1. YSc4GaN6 in P2/m, neutral N vacancy (site 3 of 4), 24-atom cell, from the pure elements: optB88-vdW (remark: doubtful: it includes the strain energy of another functional's geometry) energy of formation 4.5 eV
2. CaN₂Sn in #122, V_N× center, 32-atom cell, from the pure elements: hybrid DFT (HSE06) (remark: doubtful: it includes the strain energy of another functional's geometry) energy of formation 2.0 eV